cubic AlSb, +2% biaxial strain in (111), no Poisson relaxation
functional: DFT (PBEsol)
E(ε) − E(0): 8.940 meV atom⁻¹
average of the two in-plane principal stresses (tension taken as positive): 2.432 GPa

Ga3NPSb [P3m1], +0.75% shear strain between [0001] and [11-20]
functional: PET-OMat-S (machine-learned potential)
E(ε) − E(0): 0.094 meV atom⁻¹
shear component of the stress tensor: 0.216 GPa

Ga3AlPSb3 [Cm], +2% biaxial strain in the (010) plane, other dimensions held
functional: r²SCAN+D4
E(ε) − E(0): 9.692 meV atom⁻¹
average of the two in-plane principal stresses (tension taken as positive): 2.825 GPa

MgHgTe2 [P-4m2], -1% biaxial strain in the (001) plane
functional: BLYP
E(ε) − E(0): 0.964 meV atom⁻¹
average of the two in-plane principal stresses (tension taken as positive): -0.406 GPa